Q: What does optB88-vdW//rev-vdW-DF2 give for the elementary step BF2* → BF* + F* on B-covered Mo(321) with 23.4 preadsorbed B atoms per nm² (in-plane cell area 1.11 nm²) (remark: the same calculation in rev-vdW-DF2 missed its lab check on clean surfaces' barriers; the surface itself rearranges; the layer rearranges into a lower form than its reference; the layer has a lower arrangement that the search missed; the barrier may be too high, as the path starts above the reactants' lowest state)?
A: The activation barrier for the back reaction starting from separately adsorbed products is 1.11 eV.